Within r2SCAN+rVV10, for the best-conducting or the mean polarisation, BaNiN [No. 131] is found to have a lowest plasmon energy ħω_p (highest-conductivity or averaged polarization) of 16.14 eV. BaRhIn2 [No. 63] was studied in r2SCAN, for the best-conducting or the mean polarisation, where its lowest plasmon energy ħω_p (highest-conductivity or averaged polarization) equals 10.73 eV.